CrFeNi2P2 (P-62m, #189), (0001) biaxial strain, ε = +1.5% by DFT (PBE) -> strain perpendicular to the (0001) plane -1.207 %
Pt2GeSi (Pmc21), -0.75% biaxial strain in the (001) plane by optB88-vdW -> DOS within ~0.2 eV of E_F 0.251 states/eV per atom
TaNbAsP (Imm2, #44), uniaxially strained by -0.8% along [010] by r²SCAN+rVV10 -> DOS within ~0.2 eV of E_F 0.128 states/eV per atom
Sn5MgO6 (P4mm, #99) by DFT-LDA -> V/N 16.7 A^3/atom
t-ZrO2, uniaxially strained by -1% along [110] by GW (G₀W₀@PBE) -> calculated energy gap 5.54 eV [experiment: unstrained ZrO2 (tetragonal, P42/nmc): band gap 5.8 eV]
Li2Ca4HgCd (R-3m, #166) by PET-MAD-S 1.6 (machine-learned potential) -> Voigt–Reuss–Hill shear modulus 16.99 GPa, Hill Young's modulus E_H 41.95 GPa, elastic tensor component C11 51.90 GPa, elastic tensor component C12 15.27 GPa, elastic tensor component C13 11.67 GPa, elastic tensor component C33 56.01 GPa
HfGeO4 (P-421m, #113) by HSEsol -> calculated energy gap 4.28 eV
Cu2InGaO4 (P-3m1, #164), uniaxially strained by +1.2% along [1-100] by DFT (PBEsol) (remark: doubtful) -> harmonic average of the effective mass of holes over crystal directions 2.879 mₑ